Task: estimate the hybrid DFT (HSE06) result for Pt$_5$RhY$_2$Zr$_4$ [I4/mmm].
Answer: density of states within about 0.4 eV of the Fermi level 0.521 states/eV per atom

Task: estimate the DFT (r2SCAN) result for As$_2$LaNiPd [F222].
Answer: density of states within about 0.4 eV of the Fermi level 0.429 states/eV per atom, highest zone-centre vibration of the computed cell 227.5 cm⁻¹ and energy of mixing from LaNi2As2 and LaPd2As2 in the I4/mmm structure 46.86 meV/atom

Q: What does DFT (r2SCAN) give for HfZrTa2N2 [Imma]?
A: The density of states within about 0.4 eV of the Fermi level is 0.426 states/eV per atom, the highest zone-centre vibration of the computed cell is 582.1 cm⁻¹ and the energy of mixing from ZrTaN and HfTaN in the P4/nmm structure is 1.270 meV/atom.

Q: What does hybrid DFT (HSE06) give for HfTaNb4N6 [P-6m2]?
A: The density of states within about 0.4 eV of the Fermi level is 0.165 states/eV per atom.

Q: What does OFR2 give for V3Re [Cmmm]?
A: The density of states within about 0.4 eV of the Fermi level is 0.902 states/eV per atom.

Q: What does TM give for C$_6$MoNbSi$_4$ [P3m1]?
A: The density of states within about 0.4 eV of the Fermi level is 0.341 states/eV per atom, the spin polarisation near the Fermi level is 0.55 % and the largest spin moment on one atom is 0.244 μB.

Q: What does r2SCAN+SOC give for La3GeSe2 [C2/m]?
A: The density of states within about 0.4 eV of the Fermi level is 0.356 states/eV per atom.

Q: What does DFT (r2SCAN) give for B$_2$GeMo$_6$ [P312]?
A: The density of states within about 0.4 eV of the Fermi level is 0.497 states/eV per atom, the highest zone-centre vibration of the computed cell is 632.8 cm⁻¹ and the energy of mixing from Mo2Ge and Mo2B in the P-31m structure is 166.2 meV/atom.

Q: What does HISS give for Co$_2$Ge$_2$Y [Fmmm]?
A: The density of states within about 0.4 eV of the Fermi level is 0.213 states/eV per atom.

Q: What does DFT (r2SCAN) give for ordered La$_3$As$_{0.5}$P$_{1.5}$ [Cm]?
A: The density of states within about 0.4 eV of the Fermi level is 0.760 states/eV per atom, the highest zone-centre vibration of the computed cell is 265.7 cm⁻¹ and the energy of mixing from La3P2 and La3As2 in the P-3m1 structure is 1.801 meV/atom.

Q: What does AM05 give for Cr$_2$HfMo$_2$Zr [Imm2]?
A: The density of states within about 0.4 eV of the Fermi level is 0.722 states/eV per atom.

Task: estimate the hybrid DFT (HSE06) result for LaZnAl [Imm2].
Answer: density of states within about 0.4 eV of the Fermi level 0.429 states/eV per atom